First-principles data

crystal & system & functional & remark & CQ(¹⁰¹Ru) [MHz] & quadrupolar asymmetry parameter ηQ \\
\hline
tetragonal rutile tin dioxide & substitutional Ru on the Sn site, charge 0, spin 1, about D2h symmetry, nucleus: Ru with 6 O at 1.98 to 2.01 Å, part of the defect and with the most spin & HSE06 & not checked against measurements & 199 & 0.04 \\